DFT results

compound, system, functional, remark, "molecular layer thickness, taken as the vertical distance from the uncoated surface's top atom to the layer's top atom, H not counted [Å]"
bare SnO2(110) in the rutile structure, "ordered monolayer of the alcohol C18H38O (R-OH → RO* + H*, R = octadecyl, H* on a surface anion), coverage 4.66 molecules nm⁻², 2 per surface cell", rev-vdW-DF2, "this kind of calculation missed its lab check; sensitive to the slab's thickness; protons moved, so the layer isn't quite the equation's product", 19.1